Computed values

* AlPtRhRu (F-43m, No. 216): r2SCAN volume per atom 14.3 Å3/atom
* Mn2Ir3Ge (P63/mmc): PBEsol+DMFT (remark: not the ground state) largest paramagnetic-state d-shell local moment at long times 4.010 Bohr magnetons, maximum instantaneous local moment of a d shell 4.103 Bohr magnetons